scalar-relativistic Hartree-Fock predicts that the Ca–Pb pair (neutral atoms, isolated) (lowest potential curve found, separated-atom asymptote set to zero) (remark: not checked against measurements) has a two-body interaction energy at 0.3 Å separation of 9361.7 eV, a two-body interaction energy at 0.35 Å separation of 6306.9 eV, a two-body interaction energy at 0.4 Å separation of 4357.2 eV, a two-body interaction energy at 0.45 Å separation of 3092.1 eV, a two-body interaction energy at 0.5 Å separation of 2261.7 eV and a two-body interaction energy at 0.6 Å separation of 1290.8 eV. RPBE predicts that interstitial B in Al (Fm-3m) (in the lowest form on its migration path) (remark: the same calculation in PBEsol missed its lab check) has a V_rel of 10.6 Å3. r2SCAN-D4/SMD//B3LYP-D4 gives the aqueous cleavage of the Sn-O bond of Sn(OH)3-OSn(OH)3 (a cluster model of SnO2) by HF (no further explicit waters, etchant at 1 mol/L, a path on which the metal first binds the new group) (remark: this method missed its lab check; in ωB97M-V/SMD it lies below a neighboring minimum, so is no barrier from that side; includes the metal's uptake of water; the metal may hold too few waters; forms with a further bridge, which can be much lower, were left out) a first transition-state free energy with respect to infinitely separated reactants (tin–fluorine bond formation and hydrogen transfer, 25 °C) of -9.4 kJ/mol. DFT (PBEsol) gives interstitial Mg in wurtzite AlN (P63mc) (charge +2) an on-site force constant of Mg along the softest direction of 15.7 eV/Å², a middle eigenvalue of the on-site force-constant matrix of Mg of 21.7 eV/Å² and an on-site force constant of Mg along the stiffest direction of 21.7 eV/Å². B2GP-PLYP-D3(BJ)//ωB97X-D3(BJ) gives the gas-phase dissociative ionization e⁻ + SnMe3(dmp) → SnMe2(dmp) + CH3⁺ + 2 e⁻ (dmp: 3-dimethylaminopropyl) (remark: not checked against measurements) a 0 K thermochemical threshold energy of 12.62 eV. ωB97M-V/SMD//B3LYP-D4 with 12 explicit outer waters and a learned potential's vibrations gives the aqueous conversion of [HfF(OH)2(H2O)4]⁺ (pentagonal bipyramidal, singlet) to [HfF(OH)2(H2O)5]⁺ (dodecahedral, singlet) (balanced by liquid water) (remark: not checked against measurements; unsure by about 10 kJ/mol) a standard free energy change ΔG° at 25 °C of 4.0 kJ/mol. r2SCAN on r2SCAN+rVV10 geometries predicts that a polar o-phase (Pca21) HfO₂ (001) film with 6 layers of metal ions and vacuum on both sides (polar c axis, OH⁻ groups added to the positive face and H⁺ ions to the negative face, 1 of each per 26 Å² surface cell) (remark: not checked against measurements; rough, as the bare film leaves this phase) has a H₂O adsorption energy per pair of charges placed on the faces, relative to the clean slab (negative if exothermic) of -0.671 eV. scalar-relativistic r2SCAN gives an isolated pair of neutral O and Pb atoms (lowest electronic state found, the interaction energy over the bare nuclei's repulsion) (remark: not checked against measurements; lacks spin-orbit coupling, which matters here) a screening function at an interatomic distance of 1.5 Å of 0.000124, a screening function at an interatomic distance of 1.6 Å of -0.000387 and a screening function at an interatomic distance of 1.8 Å of -0.000911.